| crystal | space group | case | functional | result |
|---|---|---|---|---|
| Sc7Ge3 | P63mc | - | the learned potential PET-MAD, at its own relaxed structure and not DFT's | equilibrium volume predicted by a machine-learned interatomic potential 21.65 A^3/atom; formation energy ΔE_f with structures relaxed and evaluated by a machine-learned interatomic potential -0.708 eV per atom; MLIP energy above competing phases (MLIP-relaxed structures) 44 meV/atom |
| palladium tin germanide (PdSnGe) | Cmce | - | r²SCAN | calculated band gap E_g 0.00 eV |
| SrIr2O5 | Pm | - | r²SCAN | mass density 9.61 g/cm³; energy above the lowest-energy combination of other phases 93 meV/atom; cohesive energy E_c 5.20 eV per atom; N(E_F) 0.25 per eV per atom |
| MgPdBi2 | Amm2 | - | r2SCAN+rVV10 | total magnetic moment per atom 0.00 μB/atom |
| ScCo2Si | Fm-3m | (331) surface | r²SCAN | E_surf 2.04 J m-2 |
| FeAl3Si2 | Pbcn | - | r²SCAN | ΔH_f -0.15 eV per atom |
| MoMnCo2 | P3m1 | - | r²SCAN | mass density 8.92 g/cm³; energy above the lowest-energy combination of other phases 194 meV/atom; cohesive energy E_c 4.50 eV per atom; N(E_F) 0.91 per eV per atom |
| ThOsSiO | P4/nmm | - | r²SCAN | compression modulus 163 GPa |